First-principles data

At the r²SCAN level, Cu5HgS4 [C2, #5] shows a net spin moment of 0.00 μB per atom. At the r²SCAN level, LaWN3 [R3m] shows a net spin moment of 0.00 μB per atom. According to r2SCAN+U, Fe5Ti2O10 [P1, #1] has a net spin moment of 0.00 μB per atom. At the r²SCAN level, AgAuF5 [Imma] shows a net spin moment of 0.00 μB per atom. At the r2SCAN+rVV10 level, Ti2SeS3 [Cm] shows a net spin moment of 0.00 μB per atom. According to r2SCAN+U, SrMnO2 [P3121] has a net spin moment of 0.00 μB per atom. According to r2SCAN+U, Rb2CuMoCl6 [P-3m1] has a net spin moment of 0.00 μB per atom. According to r2SCAN+rVV10, Tl3SbSe4 [I-43m, #217] has a net spin moment of 0.00 μB per atom. At the r2SCAN+D3 level, LuOI [P4/nmm, #129] shows a net spin moment of 0.00 μB per atom. According to r2SCAN+U, Cr3V2O10 [P42/mnm, #136] has a net spin moment of 0.53 μB per atom. At the r²SCAN level, Sc3Ni3Al4 [Im-3m] shows a net spin moment of 0.00 μB per atom. According to GGA-PBE, CaCu3V4O12 [Im-3] has a net spin moment of 0.03 μB per atom. According to r²SCAN, LiFeCr2O8 [P-4, #81] has a net spin moment of 0.00 μB per atom. At the r2SCAN+rVV10 level, KBaGaTe5 [I4, #79] shows a net spin moment of 0.00 μB per atom. According to r²SCAN, BaAs2O6 [C2/c] has a net spin moment of 0.00 μB per atom. At the r2SCAN+rVV10 level, AgSn2IrS6 [C2/m, #12] shows a net spin moment of 0.00 μB per atom. According to r²SCAN, Li2Hg3O3 [Cm, #8] has a net spin moment of 0.00 μB per atom. According to rev-vdW-DF2, NaSnF3 [R-3, #148] has a net spin moment of 0.00 μB per atom. At the r2SCAN+rVV10 level, cubic Ca2Si shows a net spin moment of 0.00 μB per atom. According to r²SCAN, BiUTaO6 [Pc] (remark: the magnetic order is undecided) has a net spin moment of 0.22 μB per atom. According to r²SCAN, ordered Rb0.4Na0.6N3 [P-1, #2] has a net spin moment of 0.00 μB per atom. According to r²SCAN, NaLuS2 [C2/m, #12] has a net spin moment of 0.00 μB per atom. According to GGA-PBE, AgF3 [R-3c, #167] has a net spin moment of 0.00 μB per atom. According to r²SCAN, Mn2Pd3As [P-3m1, #164] has a net spin moment of 0.00 μB per atom. At the r²SCAN level, Cs2KCd3P3 [P63/mcm] shows a net spin moment of 0.00 μB per atom. At the r2SCAN+rVV10 level, KAuO [Cmcm, #63] shows a net spin moment of 0.00 μB per atom. According to GGA-PBE, EuNiO3 [Pnma] has a net spin moment of 1.11 μB per atom. According to r2SCAN+U, vacancy-ordered double perovskite Cs2HfCl6 has a net spin moment of 0.00 μB per atom. At the GGA-PBE level, ZrSi4C5 [R3m, #160] shows a net spin moment of 0.00 μB per atom. According to r2SCAN+rVV10, Rb2CuHgBr6 [P21/c, #14] has a net spin moment of 0.00 μB per atom. According to r²SCAN, VCrNi2Si2 [P21/m, #11] has a net spin moment of 0.00 μB per atom. At the HSE level, K2PtTe2 [Immm, #71] shows a net spin moment of 0.00 μB per atom.